First-principles data

With r2SCAN meta-GGA, we obtain for a (1 1 0) slab of MnP-type palladium monosilicide (5.8 Å thick film) a surface energy of 1.44 J/m².
Calculations on the (100) surface of Ti4Nb4Zn [I4/mmm] (4.7 Å film) with BEEF-vdW (remark: doubtful: it includes the strain energy of another functional's geometry) yield a surface energy of 2.11 J/m².
With MACE-MPA-0 (machine-learned potential), we obtain for a (1 1 0) slab of AgZn$_4$ intermetallic [C2/m, no. 12] (10.5 Å thick film) a surface energy of 0.70 J/m².
With HSE06 hybrid DFT, we obtain for a (0 0 1) slab of Ca$_2$MgO$_3$ (calcium magnesium oxide) [Immm, no. 71] (4.9 Å thick film) a surface energy of 1.65 J/m².